formula, space group, case, theory, result
Co2MnGe, Fm-3m, +0.8% biaxial strain in the (001) plane, r2SCAN, volume 12 Å³/atom
C14H14NiO16, P-1, -, OFR2, mean electron effective mass 2.60 m_e
AgCuPt6Fe2, Cm, -, PBEsol+DMFT, largest lasting moment of a d shell in the paramagnet 2.846 μB; largest instantaneous moment of a d shell 2.995 μB
CsHg2GaTe4, I222, -, PBEsol, transverse speed of sound in a polycrystal 1.081 km/s; elastic Debye temperature 107.4 K
RuNi2Cu3, Pm, +2% biaxial strain in the (010) plane, HSE06, calculated band gap 0.0 eV
AgCuPd2La2Ca2, Cm, at 0.5 GPa, r2SCAN, longest distance from Ca to its first shell of neighbours 3.169 Å; change in volume -0.941 %
Bi2Si3O9, P63/m, "+2.4% uniaxial strain along [1-100], other dimensions held", PET-OMAD-S (machine-learned potential), "energy relative to the unstrained cell 2.976 meV/atom; uniaxial stress, positive in tension 2.812 GPa"
Lu2NBi, P4/nmm, at 2 GPa, HSE06, volume 22 Å³/atom